{"formula": "one hafnium atom incorporated on the molybdenum sublattice of Mo3Si at 4.1 Å below the silicon-terminated (110) face", "xc": "BEEF-vdW on rescaled rev-vdW-DF2 geometries", "remark": "the same calculation in rev-vdW-DF2 missed its lab check on pure metals", "energy to replace one molybdenum atom with hafnium using the elemental solids as reservoirs [eV]": -0.08}
{"formula": "substitutional N at a site 4.6 Å below the Pt(111) surface", "case": "N moves off-site on relaxation", "xc": "r²SCAN+rVV10 on rescaled rev-vdW-DF2 geometries", "remark": "the same calculation in rev-vdW-DF2 missed its lab check on pure metals", "N-on-Pt defect formation energy E_f (chemical potentials: gas-phase NH3 − 3/2 H2 for N, elemental solid for Pt) [eV]": 3.34}
{"formula": "Ru on Ta's site in amorphous Cu50Ta50", "case": "mean over sites", "xc": "PBEsol on r²SCAN geometries", "remark": "not checked against measurements; a learned potential made the glass; only 2 sites gave a value", "substitutional formation energy referenced to bulk Ru and bulk Ta [eV]": -0.43}
{"formula": "Ni in place of one Ru atom 4.6 Å below the Ru(10-10) surface", "xc": "RPBE on rescaled rev-vdW-DF2 geometries", "remark": "the same calculation in rev-vdW-DF2 missed its lab check on pure metals", "E_sub (Ni replacing Ru, vs. solid Ru and FM solid Ni) [eV]": 0.29}